With DFT (r2SCAN), we obtain for Ag2LiF4 (C2/c, #15) a volume of 13.8 Å3/atom.
With G0W0@r2SCAN, we obtain for GaLiNa2As2 (Cmce, #64) a minimum direct band gap Eg (G0W0 on r2SCAN) of 1.85 eV and a difference between the direct and fundamental band gaps (G0W0 from r2SCAN) of 0.00 eV.
Calculations on PdICl (P3m1, #156) with r2SCAN+rVV10 yield an exfoliation energy per unit area of 17.1 meV/Å^2.
With r2SCANh, we obtain for ScLaS3 (Pnma, #62) a theoretical Eg^dir of 1.05 eV and a theoretical density of 4.30 g/cm3.
With DFT (PBE), we obtain for Nb8Ti5 (I4/m, #87) a theoretical density of 7.08 g/cm3, an energy above the lowest-energy combination of other phases of 46 meV atom⁻¹, an E_coh per atom of 6.29 eV/atom and an electronic DOS g(EF) of 1.95 per eV per atom.
Calculations on CsSr2BrCl4 (I4/mcm) with hybrid DFT (HSE06) yield a theoretical band gap of 6.34 eV.
Calculations on Ag3RbSe2 (C2/m, #12) with r2SCAN+rVV10 yield a bulk elastic modulus of 37 GPa.
Calculations on CoNiS4 (P2/m, #10) with DFT (r2SCAN) yield a formation energy of -0.43 eV/atom.
With hybrid DFT (HSE06), we obtain for α-YSF (P4/nmm, #129) a theoretical Eg^dir of 2.24 eV, a theoretical density of 4.80 g/cm3 and an energy above the lowest-energy combination of other phases of 3 meV atom⁻¹. Experiment gives YSF (P4/nmm) a density of 4.79 g/cm³ (tetragonal PbFCl type, X-ray density).
Calculations on In5CsTe8 (I-4, #82) with DFT (r2SCAN) yield a theoretical density of 4.30 g/cm3, an energy above the lowest-energy combination of other phases of 45 meV atom⁻¹ and an E_coh per atom of 2.75 eV/atom.
With r2SCAN+rVV10, we obtain for RhAuRb2Cl6 (Fm-3m, #225) a formation energy of -1.34 eV/atom.
Calculations on BC8N (R3m, #160) with DFT (PBE) yield a rigidity modulus of 481 GPa and an E-modulus of 1041 GPa.